First-principles data

At the r2SCAN+SOC level, Zr$_{2}$Zn$_{2}$Ag$_{2}$InAl in P$\bar{4}$m2, #115 shows a density of states within about 0.2 eV of the Fermi level of 0.356 states/eV per atom.